DFT results

Within RPBE//rev-vdW-DF2, acac-covered RuAl(110) with Al/Ru termination (1.01 nm² cell, acac: acetylacetonate) (remark: not checked against measurements) is found to have an average formation energy per adsorbate at a coverage of 1.0 nm⁻², relative to gas-phase CH₄, H₂O and H₂ of 5.93 eV, an average formation energy per adsorbate at a coverage of 2.0 nm⁻², relative to gas-phase CH₄, H₂O and H₂ of 6.09 eV, an average formation energy per adsorbate at a coverage of 3.0 nm⁻², relative to gas-phase CH₄, H₂O and H₂ of 6.47 eV and an average formation energy per adsorbate at a coverage of 3.9 nm⁻², relative to gas-phase CH₄, H₂O and H₂ of 7.10 eV.

an adlayer of CH3O on Al-terminated Ni2Al3(10-11) (1.21 nm² cell) was studied in RPBE//rev-vdW-DF2 (remark: not checked against measurements; the surface itself rearranges; may be far too high, as forms that rebuild the surface were set aside), where its average formation energy per adsorbate at a coverage of 11.6 nm⁻², relative to gas-phase CH₄, H₂O and H₂ equals 0.95 eV.

Within r2SCAN+rVV10//rev-vdW-DF2, Al(CH₃) adsorbed on Rh(100) (cell cross-section 1.16 nm^2) (remark: not checked against measurements; at best metastable in rev-vdW-DF2; a forced packing, past saturation) is found to have an average formation energy per adsorbate with respect to solid Al, CH₄ gas and H₂ gas, 11.2 adsorbates/nm² of -1.35 eV and an average formation energy per adsorbate with respect to solid Al, CH₄ gas and H₂ gas, 12.0 adsorbates/nm² of -1.04 eV.

F adlayer on θ-CuAl₂(101) (Al/Cu termination) (cell cross-section 1.41 nm^2) was studied in rev-vdW-DF2 (remark: not checked against measurements; the surface itself rearranges), where its E_form per adsorbate (mean, 6.4 nm⁻², F₂(g) reference) equals -4.25 eV.